DFT results

According to r²SCAN+rVV10, C8H7BrO in Cc has a C phonon band center of 841 1/cm, a H phonon band center of 1638 1/cm, an O phonon band center of 463 1/cm and a Br phonon band center of 112 1/cm.

According to r²SCAN, tetragonal PdVO4 in I41md has a Pd phonon band center of 257 1/cm, a V phonon band center of 260 1/cm and an O phonon band center of 457 1/cm.

According to r²SCAN+rVV10, CuPt2F12 in P-1 has an average phonon frequency ⟨ω⟩ of 308 1/cm, a T_D derived from the average phonon frequency of 590 K, a width of the largest phonon bandgap of 100 1/cm, a vibrational zero-point energy of 57.2 meV atom⁻¹ and a c_V(298 K) of 0.444 kJ/(kg K).

According to r²SCAN+U, ε-titanium monoxide has a Ti phonon band center of 293 1/cm and an O phonon band center of 475 1/cm.

At the r²SCAN+rVV10 level, FeNbS5 in P21/m shows a Fe phonon band center of 164 1/cm, a Nb phonon band center of 212 1/cm and a S phonon band center of 258 1/cm.

According to r²SCAN, trigonal Ba2SrO3 in P-3m1 has a Ba phonon band center of 98 1/cm, a Sr phonon band center of 129 1/cm and an O phonon band center of 248 1/cm.

At the r²SCAN+rVV10 level, monoclinic LaCuSe2 in P2/m shows a La phonon band center of 114 1/cm, a Cu phonon band center of 107 1/cm and a Se phonon band center of 139 1/cm.

According to r²SCAN, rhombohedral CaSnN2 in R-3m has a Ca phonon band center of 235 1/cm, a Sn phonon band center of 176 1/cm and a N phonon band center of 457 1/cm.

According to r²SCAN+U, ZnNiGaO4 in C2/c has a Zn phonon band center of 191 1/cm, a Ni phonon band center of 310 1/cm, a Ga phonon band center of 237 1/cm and an O phonon band center of 477 1/cm.

According to r²SCAN, rhombohedral Sc3GaO6 in R-3 has a Sc phonon band center of 296 1/cm, a Ga phonon band center of 235 1/cm and an O phonon band center of 443 1/cm.

According to r²SCAN, rhombohedral zirconium(IV) nitride in R-3m has a Zr phonon band center of 200 1/cm and a N phonon band center of 498 1/cm.

According to r²SCAN, B2 VRu has a V phonon band center of 203 1/cm and a Ru phonon band center of 138 1/cm.

At the r²SCAN level, orthorhombic Na2MgSiO4 in Pna21 shows a Na phonon band center of 200 1/cm, a Mg phonon band center of 374 1/cm, a Si phonon band center of 584 1/cm and an O phonon band center of 473 1/cm.

At the r²SCAN+rVV10 level, Y2ZnSe4 in Fd-3m shows an Y phonon band center of 146 1/cm, a Zn phonon band center of 128 1/cm and a Se phonon band center of 139 1/cm.

According to r²SCAN, tetragonal TiGeSb in P4/nmm has a Ti phonon band center of 228 1/cm, a Ge phonon band center of 166 1/cm and a Sb phonon band center of 121 1/cm.

According to r²SCAN, BaSnTeO6 in P312 has a Ba phonon band center of 93 1/cm, a Sn phonon band center of 211 1/cm, a Te phonon band center of 255 1/cm and an O phonon band center of 453 1/cm.

At the r²SCAN+U level, trigonal LaCoIrO6 in P312 shows a La phonon band center of 109 1/cm, a Co phonon band center of 326 1/cm, an Ir phonon band center of 200 1/cm and an O phonon band center of 449 1/cm.

At the r²SCAN level, rhombohedral Ba2Ta15O32 in R-3 shows a Ba phonon band center of 70 1/cm, a Ta phonon band center of 177 1/cm and an O phonon band center of 446 1/cm.

According to r²SCAN+rVV10, monoclinic C5H9NO2PbS in P21 has a N phonon band center of 669 1/cm, a H phonon band center of 1679 1/cm, a Pb phonon band center of 71 1/cm, a C phonon band center of 843 1/cm, an O phonon band center of 472 1/cm and a S phonon band center of 260 1/cm.

At the r²SCAN+U level, ZnVO3 in Pnma shows a Zn phonon band center of 162 1/cm, a V phonon band center of 293 1/cm and an O phonon band center of 433 1/cm.

According to r²SCAN, monoclinic CuZnGaSe3 in Cm has a Cu phonon band center of 121 1/cm, a Zn phonon band center of 145 1/cm, a Ga phonon band center of 173 1/cm and a Se phonon band center of 162 1/cm.

According to r²SCAN+U, monoclinic LiVO2 in C2/m has a Li phonon band center of 333 1/cm, a V phonon band center of 292 1/cm and an O phonon band center of 436 1/cm.

At the r²SCAN+rVV10 level, C14H12Co3N2O12 in P-1 shows a N phonon band center of 735 1/cm, a H phonon band center of 1688 1/cm, a Co phonon band center of 200 1/cm, a C phonon band center of 908 1/cm and an O phonon band center of 474 1/cm.

At the r²SCAN+rVV10 level, tetragonal BaSiAs2 in I-42d shows a Ba phonon band center of 81 1/cm, a Si phonon band center of 319 1/cm and an As phonon band center of 150 1/cm.